First-principles data

CH3I adsorbed on the Ru (0001) facet was studied in r2SCAN+rVV10//rev-vdW-DF2 (remark: the same calculation in rev-vdW-DF2 missed its lab check), where its adsorption energy E_ads (negative = bound) equals -1.49 eV and its formation energy w.r.t. CH4(g) + HI(g) + H2(g) equals -0.75 eV.

Within r²SCAN, grain boundary diffusion of Au along the Σ5 (210)[001] symmetric tilt grain boundary in fcc Cu (remark: this method missed its lab check) is found to have a relative energy of substitutional Au, referenced to the most stable Au state there of 0.00 eV, an energy of the Au_Cu–V_Cu pair relative to the most stable Au state there of 0.29 eV and an energy of the Au interstitial/interstitialcy relative to the lowest-energy Au configuration there of 0.31 eV.

Within ωB97M-V//ωB97X-D3(BJ), the gas-phase ligand-exchange reaction MoCl5 + Zn(C2H5)2 → Mo(C2H5)Cl4 + Zn(C2H5)Cl (remark: not checked against measurements) is found to have an enthalpy of activation at 298 K (doublet pathway, from separated reactants) of -22.6 kJ mol⁻¹.

Within r²SCAN, cobalt diffusion by exchange with a vacancy in MoP (molybdenum phosphide) in P-6m2 (substituting for Mo, as a complex with a vacant Mo site) is found to have a net atomic charge of Co from Bader analysis, lowest-energy state of 0.44 e, a magnetic moment of Co in the lowest-energy state of 1.41 Bohr magnetons, a relaxation volume in the lowest-energy state of -5.2 Å^3 and a shortest Co-P distance in the lowest-energy state of 2.40 Å.

Within RPBE//rev-vdW-DF2, the reaction Ir(MeCp)(cod)* + O* → Ir(cyclo[C(CH2)CHCHCHCH])(cod)* + OH* on Ir(111) (cod: 1,5-cyclooctadiene) (remark: this method puts whole depositions too far uphill) is found to have a reaction energy E_rxn, non-interacting separate adsorbates of -1.27 eV.

Within HISS, mercury substituting for gallium in InGaZnO4 (IGZO) in P2/m (cation-ordered structure, total magnetic moment 0 μB for q = +1 and 1 μB for q = 0) (remark: a lower electronic state was found; such values missed their lab check) is found to have a vertical luminescence energy for conduction-band electron capture, initial defect charge +1 of 2.36 eV and a vertical photoionisation energy for hole release from charge state +1 of 1.68 eV.

The reaction O-H* + SiHCl3 → O-SiCl3* + H2 (first ligand exchange) on a-SiO2 slab with a surface OH concentration of 4.1 per nm² (calculated in a cell of 1.45 square nanometers) was studied in transition-state theory on rev-vdW-DF2//r2SCAN+rVV10 (remark: r2SCAN+rVV10 missed its lab check on barriers; one patch of a glass that a learned potential made), where its log10(k/s⁻¹) from the adsorbed state at 300 °C equals 1.1 and its log10(k/s⁻¹) from the adsorbed state at 400 °C equals 2.6.

a vacant O site with SH introduced, near the interface of amorphous Al2O3 on amorphous InGaZnO4 (0.6 Å from interface 1 on the amorphous Al2O3 side) was studied in r²SCAN (remark: one site in one model; shallow levels aren't counted; the passivant doesn't stay bonded at the defect; includes a wider rearrangement of the stack), where its stable charge state at the a-InGaZnO4 VBM equals 4 e and its stable defect charge for the Fermi level at the bottom of the conduction band of amorphous InGaZnO4 equals 1 e.